At the r²SCAN level, BiSnAg (112̄0) in R3̄m (9.0 Å slab) shows a density of states within about 0.2 eV of the Fermi level of 0.421 states/eV per atom.

According to LDA, MoCo3Si5 in P3m1 has a density of states within about 0.2 eV of the Fermi level of 0.228 states/eV per atom.